First-principles data

1. θ-Al2O3 [C2/m], Mg on Al's site, on the Al site with 6 O neighbours at a mean 1.93 Å, net spin 2 μB at charge +1 and 1 μB at charge 0: DD-r2SCAN (remark: such values missed their lab check) effective phonon energy (charge +1, along the +1/0 configuration coordinate) 55 meV, relaxation energy (charge 0, from the geometry of charge +1) 1.63 eV, Huang Rhys factor (charge 0, from the geometry of charge +1) 24, effective phonon energy (charge 0, along the +1/0 configuration coordinate) 63 meV, emission width at 0 K (electron capture at charge +1) 0.79 eV
2. ferroelectric orthorhombic hafnium dioxide, scandium replacing hafnium (Sc_Hf), spin magnetic moments of 1 and 0 μB in charge states 0 and -1, respectively: DD-r2SCAN (remark: the same atoms are lower as another defect; such values missed their lab check) effective phonon energy (charge 0, along the 0/-1 configuration coordinate) 29 meV, relaxation energy (charge -1, from the geometry of charge 0) 1.36 eV, Huang Rhys factor (charge -1, from the geometry of charge 0) 37, effective phonon energy (charge -1, along the 0/-1 configuration coordinate) 32 meV, emission width at 0 K (electron capture at charge 0) 0.55 eV
3. monoclinic ZrO2 [P21/c], Au on Zr's site, net spin 1 μB at charge +2 and 0 μB at charge +1, in a metastable form at charge +1: HSE06 hybrid DFT (remark: such values missed their lab check) effective phonon energy (charge +2, along the +2/+1 configuration coordinate) 34 meV, relaxation energy (charge +1, from the geometry of charge +2) 1.18 eV, Huang Rhys factor (charge +1, from the geometry of charge +2) 27, effective phonon energy (charge +1, along the +2/+1 configuration coordinate) 38 meV, emission width at 0 K (electron capture at charge +2) 0.56 eV
4. GaN (gallium(III) nitride), scandium replacing gallium paired with lithium replacing gallium (Sc_Ga–Li_Ga), spin magnetic moments of 1 and 0 μB in charge states -1 and -2, respectively: r2SCAN meta-GGA (remark: such values missed their lab check) effective phonon energy (charge -1, along the -1/-2 configuration coordinate) 29 meV, relaxation energy (charge -2, from the geometry of charge -1) 0.49 eV, Huang Rhys factor (charge -2, from the geometry of charge -1) 9.5, effective phonon energy (charge -2, along the -1/-2 configuration coordinate) 43 meV, emission width at 0 K (electron capture at charge -1) 0.42 eV
5. alpha-quartz silicon dioxide [No. 154], zirconium replacing silicon paired with aluminum replacing silicon (Zr_Si–Al_Si), spin-polarized, total moment 2 μB at charge state +1 and 1 μB at charge state 0, not the lowest-energy structure but a metastable one at charge state 0: HSE06 hybrid DFT (remark: it has rearranged away from the named sites; the same atoms are lower as another defect; one vibration describes it poorly; such values missed their lab check) effective phonon energy (charge +1, along the +1/0 configuration coordinate) 31 meV, Huang Rhys factor (charge 0, from the geometry of charge +1) 78, effective phonon energy (charge 0, along the +1/0 configuration coordinate) 33 meV, emission width at 0 K (electron capture at charge +1) 0.50 eV
6. bixbyite indium sesquioxide [No. 206], oxygen vacancy paired with nitrogen replacing oxygen (V_O–N_O), spin-polarized, total moment 1 μB at charge state +2 and 0 μB at charge state +1, not the lowest-energy structure but a metastable one at charge state +2: r2SCAN meta-GGA (remark: one charge is never the lowest (negative U); such values missed their lab check) effective phonon energy (charge +2, along the +2/+1 configuration coordinate) 24 meV, relaxation energy (charge +1, from the geometry of charge +2) 0.81 eV, Huang Rhys factor (charge +1, from the geometry of charge +2) 22, effective phonon energy (charge +1, along the +2/+1 configuration coordinate) 31 meV, emission width at 0 K (electron capture at charge +2) 0.43 eV
7. tetragonal strontium titanium oxide, titanium vacancy (V_Ti), spin magnetic moments of 1 and 0 μB in charge states -3 and -4, respectively: DD-r2SCAN (remark: one charge is never the lowest (negative U); depends on the cell's size; may include a distortion of the host itself; such values missed their lab check) effective phonon energy (charge -3, along the -3/-4 configuration coordinate) 31 meV, relaxation energy (charge -4, from the geometry of charge -3) 1.76 eV, Huang Rhys factor (charge -4, from the geometry of charge -3) 46, effective phonon energy (charge -4, along the -3/-4 configuration coordinate) 34 meV, emission width at 0 K (electron capture at charge -3) 0.64 eV
8. HfZrO4 [Pc], La on Hf's site, net spin 2 μB at charge +1 and 1 μB at charge 0: DD-r2SCAN (remark: the same atoms are lower as another defect; such values missed their lab check) effective phonon energy (charge +1, along the +1/0 configuration coordinate) 27 meV, relaxation energy (charge 0, from the geometry of charge +1) 1.41 eV, Huang Rhys factor (charge 0, from the geometry of charge +1) 42, effective phonon energy (charge 0, along the +1/0 configuration coordinate) 29 meV, emission width at 0 K (electron capture at charge +1) 0.57 eV
9. beta-gallia, gallium vacancy paired with fluorine replacing oxygen (V_Ga–F_O), Ga site with 4 O neighbours at a mean 1.84 Å and O site with 3 Ga neighbours at a mean 1.91 Å, magnetic moment 3 μ_B at q = +1 and 2 μ_B at q = 0, metastable configuration at q = +1: HSE06 hybrid DFT (remark: such values missed their lab check) effective phonon energy (charge +1, along the +1/0 configuration coordinate) 33 meV, relaxation energy (charge 0, from the geometry of charge +1) 1.33 eV, Huang Rhys factor (charge 0, from the geometry of charge +1) 32, effective phonon energy (charge 0, along the +1/0 configuration coordinate) 36 meV